Calculated properties

crystal	system	functional	remark	sole stable charge state within the In0.5Ga0.5As band gap [e]
near-interface O vacancy complexed with 2 F atoms at Al2O3/In0.5Ga0.5As(110)	0.3 Å into the amorphous Al2O3 from interface 1, the upper (110) face of In0.5Ga0.5As against Al2O3	HISS	one site in one model; shallow levels aren't counted	0.00